Simulation summary

At the scalar-relativistic LDA level, an isolated neutral C–Pd atom pair (lowest state found, E(AB) − E(A) − E(B)) (remark: not checked against measurements) shows an interaction potential at an internuclear distance of 1 Å of 27.28 eV, an interaction potential at an internuclear distance of 1.1 Å of 13.08 eV, an interaction potential at an internuclear distance of 1.2 Å of 4.747 eV, an interaction potential at an internuclear distance of 1.3 Å of -0.146 eV, an interaction potential at an internuclear distance of 1.4 Å of -2.936 eV and an interaction potential at an internuclear distance of 1.5 Å of -4.408 eV.
At the scalar-relativistic PBE0 level, an isolated neutral Zn–Hg atom pair (lowest state found, E(AB) − E(A) − E(B)) (remark: not checked against measurements) shows an interaction potential at an internuclear distance of 0.35 Å of 8353.2 eV, an interaction potential at an internuclear distance of 0.4 Å of 5714.9 eV, an interaction potential at an internuclear distance of 0.45 Å of 4039.2 eV, an interaction potential at an internuclear distance of 0.5 Å of 2903.5 eV, an interaction potential at an internuclear distance of 0.6 Å of 1527.9 eV and an interaction potential at an internuclear distance of 0.7 Å of 850.4 eV.
According to scalar-relativistic MP2, an isolated pair of neutral Cl and W atoms (lowest electronic state found, relative to the separate atoms) (remark: not checked against measurements) has an interaction potential at an internuclear distance of 0.9 Å of 207.3 eV.
According to scalar-relativistic PBE0, an isolated neutral S–Zr atom pair (lowest state found, E(AB) − E(A) − E(B)) (remark: not checked against measurements) has an interaction potential at an internuclear distance of 1.8 Å of -2.785 eV and an interaction potential at an internuclear distance of 2 Å of -5.302 eV.
At the scalar-relativistic r2SCAN level, an isolated neutral B–Br atom pair (lowest state found, E(AB) − E(A) − E(B)) (remark: not checked against measurements) shows an interaction potential at an internuclear distance of 0.125 Å of 8360.1 eV, an interaction potential at an internuclear distance of 0.15 Å of 6031.5 eV, an interaction potential at an internuclear distance of 0.2 Å of 3448.3 eV, an interaction potential at an internuclear distance of 0.25 Å of 2184.2 eV, an interaction potential at an internuclear distance of 0.3 Å of 1494.7 eV and an interaction potential at an internuclear distance of 0.35 Å of 1060.8 eV.
At the scalar-relativistic MP2 level, an isolated neutral Pt–Hg atom pair (lowest state found, E(AB) − E(A) − E(B)) (remark: not checked against measurements; lacks spin-orbit coupling, which matters here) shows an interaction potential at an internuclear distance of 1.2 Å of 151.4 eV, an interaction potential at an internuclear distance of 1.3 Å of 97.65 eV, an interaction potential at an internuclear distance of 1.4 Å of 62.79 eV, an interaction potential at an internuclear distance of 1.5 Å of 39.95 eV, an interaction potential at an internuclear distance of 1.6 Å of 24.94 eV and an interaction potential at an internuclear distance of 1.8 Å of 8.765 eV.
At the scalar-relativistic ωB97M-V level, an isolated neutral Kr–Tl atom pair (lowest state found, E(AB) − E(A) − E(B)) (remark: not checked against measurements; lacks spin-orbit coupling, which matters here) shows an interaction potential at an internuclear distance of 1.8 Å of 12.94 eV, an interaction potential at an internuclear distance of 2 Å of 6.609 eV, an interaction potential at an internuclear distance of 2.2 Å of 3.389 eV, an interaction potential at an internuclear distance of 2.4 Å of 1.713 eV, an interaction potential at an internuclear distance of 2.6 Å of 0.835 eV and an interaction potential at an internuclear distance of 2.8 Å of 0.378 eV.
At the scalar-relativistic Hartree-Fock level, an isolated pair of neutral Mo and Cs atoms (lowest electronic state found, relative to the separate atoms) (remark: not checked against measurements) shows an interaction potential at an internuclear distance of 0.8 Å of 668.6 eV, an interaction potential at an internuclear distance of 0.9 Å of 432.3 eV, an interaction potential at an internuclear distance of 1 Å of 287.9 eV, an interaction potential at an internuclear distance of 1.1 Å of 194.6 eV, an interaction potential at an internuclear distance of 1.2 Å of 133.4 eV and an interaction potential at an internuclear distance of 1.3 Å of 92.00 eV.